r²SCAN+SOC run on BaLa4 (I4/mmm), (101) surface, 11.0 Å film finished: density of states within about 0.2 eV of the Fermi energy = 1.650 states/eV per atom
optB88-vdW run on Sr2Pd2Al (Fdd2), (100) surface, 5.1 Å film finished: work function φ = 2.90 eV